First-principles data

InGa2BSb4 [Pm], +1% biaxial strain in the (001) plane; DFT (PBEsol) (remark: without LO-TO splitting); highest zone-center phonon frequency 483 cm-1
MgSbSe2I [C2/m]; DFT (r2SCAN) (remark: without LO-TO splitting); highest zone-center phonon frequency 260 cm-1